First-principles data

Compound & Symmetry & System & Method & Remark & Result \\
\hline
Ag5Cu4 & Fmmm & - & PET-MAD-S 1.6 (machine-learned potential) & - & minimum optical phonon frequency ω$_{min}$ at the Γ point (imaginary modes negative) 46.82 cm-1 \\
PdAu$_{2}$Al$_{6}$ & Immm & - & GGA-PBEsol & - & K$_{0}$ 116 GPa \\
Y$_{2}$Ta$_{2}$C$_{3}$(0 0 1) surface & C2/m & thickness t = 10.9 Å & r²SCAN+D3(BJ) & doubtful: it includes the strain energy of another functional's geometry & surface energy per unit area 2.15 J/m^2 \\
Ba$_{2}$IrRhSb$_{2}$F$_{2}$ & P$\bar{4}$m2 & - & PBEsol+DMFT & - & maximum PM-phase persistent d-shell moment 0.082 Bohr magnetons; maximum instantaneous local moment of a d shell 1.023 Bohr magnetons; effective mass enhancement 1.041 \\
Pt$_{3}$NiAl$_{5}$(11$\bar{2}$0) surface & P3m1 & thickness t = 4.1 Å & GGA-PBEsol & - & surface energy per unit area 1.49 J/m^2 \\
Zr$_{2}$Fe$_{3}$Si(10$\bar{1}$0) surface & P6$_{3}$/mmc & thickness t = 12.8 Å & N12 & - & DOS within ~0.2 eV of E$_{F}$ 0.870 states/eV per atom; near-E$_{F}$ spin polarization -21.98 %; maximum spin magnetic moment on a single atom 2.093 Bohr magnetons \\
Ga6Al2P4Sb3As & Cm & - & HSE & - & calculated density 4.543 g/cm3; mean nearest-neighbour (NN) spacing 2.427 angstrom; a-axis length 13.31 angstrom; b-axis length 8.096 angstrom; unit-cell parameter c 9.675 angstrom; lattice angle β of the conventional cell 133.4 degrees \\
SrHfPt & P4/nmm & substitutional Zr on the Hf site, 1 in every 8 substituted & GGA-PBEsol & - & DOS within ~0.4 eV of E$_{F}$ 0.886 states/eV per atom \\
Sn$_{4}$PSe$_{3}$(1 0 0) surface & I4/mmm & thickness t = 14.5 Å & HISS & - & calculated bandgap 0.00 eV \\
Fe$_{7}$B$_{3}$ & P6$_{3}$mc & substitutional S on the B site, 1 in every 12 substituted & MACE-MPA-0 (machine-learned potential) & - & substitution energy 1.02 eV \\
PtAu$_{3}$Ag$_{4}$ & P$\bar{1}$ & neutral Pt vacancy, 32-atom supercell & GAM & - & DOS within ~0.4 eV of E$_{F}$ 0.312 states/eV per atom \\
Fe$_{2}$NiGa & P4/mmm & neutral antisite Ga on the Fe sublattice, supercell size: 32 atoms, reference: pure elements & MACE-MPA-0 (machine-learned potential) & - & defect formation energy 0.01 eV \\
Ir$_{2}$Rh & - & film, in (001) orientation,, slab thickness of about 11 Å & r²SCAN & - & DOS within ~0.2 eV of E$_{F}$ 1.083 states/eV per atom \\
Co$_{3}$Ni$_{2}$O$_{8}$(1 0 0) surface & C2/m & thickness t = 8.9 Å & MACE-MPA-0 (machine-learned potential) & - & surface energy per unit area 1.05 J/m^2 \\
Si$_{2}$CGe & C2/m & - & MVS & - & DOS within ~0.2 eV of E$_{F}$ 0.086 states/eV per atom \\
BaMgPtGe$_{2}$(1 0 0) surface & I$\bar{4}$m2 & thickness t = 6.6 Å & HSE & - & WF 3.36 eV \\
Ba2H3I & P-3m1 & (11-20) surface, 11.1 Å film & PET-OMAD-S (machine-learned potential) & - & surface energy per unit area 0.37 J/m^2 \\
AgCuNiSn & Ama2 & - & LDA & - & DOS within ~0.2 eV of E$_{F}$ 0.398 states/eV per atom \\
CoCl$_{3}$ & P$\bar{3}$1m & atomically thin sheet, 4 layers thick & r²SCAN & - & electron affinity (EA) 5.46 eV \\
Mg$_{3}$Pt$_{2}$PdGa$_{3}$ & P$\bar{6}$2m & - & r²SCAN+D3(BJ)-ATM & doubtful: it includes the strain energy of another functional's geometry & formation energy from the elements -0.69 eV/atom \\
NaAcPb2S4 (1 0 0) surface & I4/mmm, tetragonal & 8.9 Å thin film & BEEF-vdW & - & ionization potential (IP) 4.65 eV \\
HfZrTi$_{2}$O$_{8}$ & P2 & - & r²SCAN & - & volume per atom 10.5 A^3/atom \\
Y$_{6}$C$_{2}$N(0 1 0) surface & C2/m & thickness t = 5.3 Å & LDA & - & DOS within ~0.2 eV of E$_{F}$ 1.339 states/eV per atom \\
SiO$_{2}$ & P1 & neutral O vacancy (site 2 of 8), 24-atom supercell & GGA-PBEsol & - & average outward displacement of the defect's nearest neighbors -0.154 angstrom; maximum atomic displacement in the host lattice 0.280 angstrom \\
SrGeTeO$_{6}$(11$\bar{2}$0) surface & P312 & thickness t = 5.1 Å & HSE & - & calculated bandgap 3.90 eV \\
MnAg$_{3}$Se$_{4}$(1 0 0) surface & I$\bar{4}$2m & thickness t = 5.8 Å & r²SCAN+rVV10 & - & calculated bandgap 0.00 eV \\
CdAt$_{2}$ & P$\bar{3}$m1 & - & HLE16 & - & one-third of the trace of the high-frequency dielectric tensor 4.580; mean long-wavelength refractive index 2.140; optical birefringence (extraordinary minus ordinary) -0.248 \\
MgIrGe & P4/nmm & - & GGA-PBEsol & - & DOS within ~0.2 eV of E$_{F}$ 0.406 states/eV per atom \\
TiMoPd & P4/nmm & - & HSE & - & calculated bandgap 0.00 eV \\
Ca$_{6}$TiO$_{8}$ & Fm$\bar{3}$m & substitutional N on the O site (5-fold site), 12.5% N-doped & HSE & - & total spin moment per cell 1 Bohr magnetons \\
URhAl & P$\bar{6}$2m & substitutional Ru on the Rh site (next to 6 Al and 3 U), 11.1% Ru-doped & HSE & - & DOS within ~0.4 eV of E$_{F}$ 0.533 states/eV per atom; near-E$_{F}$ spin polarization 8.02 %; total spin moment per cell 20.69 Bohr magnetons; maximum spin magnetic moment on a single atom 1.996 Bohr magnetons \\
BeZn3Te4 & P-4m2 & P substituting for Te (next to 2 Be and 2 Zn), 1 in 16 & r²SCAN & - & substitution energy 1.23 eV \\